crystal & space group & theory & ratio of absorption cross-section to particle volume for a small sphere suspended in water at wavelengths of 400 to 700 nm [μm²/μm³] & ratio of absorption cross-section to particle volume for a small sphere suspended in water at wavelengths of 700 to 1350 nm [μm²/μm³] \\
\hline
MgPdAg & P63/mmc & DFT (r2SCAN) & 32 & 1.2 \\
Y$_3$Bi$_2$S & P$\bar{3}$m1 & r2SCAN+rVV10 & 14 & 7.8 \\